Computed values

Crystal, Space group, System, Functional, Remark, Surface energy per unit area [J/m²]
RuPt2Al4, R-3m, "(10-11) surface, 10.8 Å film", MS-PBEl, doubtful: it includes the strain energy of another functional's geometry, 1.99
(11-20) Hf₂ZrC₂N surface, P-3m1, film 8.1 angstroms in thickness, PBEsol, -, 3.50
SrPd2InSi, P4/nmm, "(100) surface, 4.3 Å film", optB88-vdW, -, 0.95
(311) L12 Pt₃Ag surface, Pm-3m, film 4.8 angstroms in thickness, r2SCAN, -, 1.75
(010) MgHgSe₂ surface, Cm, film 4.3 angstroms in thickness, PBEsol, -, 0.29
InAuSb2, P3m1, "(11-20) surface, 4.3 Å film", PBEsol+D3(BJ), doubtful: it includes the strain energy of another functional's geometry, 0.67
(100) SrPd₂GaSn surface, P4/nmm, film 4.6 angstroms in thickness, PBEsol, -, 0.86
Mg3HfPd4, P4/mmm, "(110) surface, 11.5 Å film", r2SCAN, -, 1.30